Computed values

Within MACE-MPA-0 (machine-learned potential), the lanthanum scandium sulfide LaScS$_2$ (P4/mmm) is found to have a lowest q = 0 optical phonon frequency ν$_{opt}$ (minus sign if imaginary) of 90.73 1/cm.
CaSn2Te3 (Immm) (on the lattice of CaPb2Te3) was studied in PBEsol0, where its calculated band gap equals 1.52 eV.
Within hybrid DFT (HSE06), the cesium indium telluride CsInTe$_2$ (C2) is found to have a calculated minimum direct band gap of 2.475 eV.
Within GFN1-xTB (tight binding), InAl3P4 (Amm2) is found to have a volume of 22.7 Å3/atom.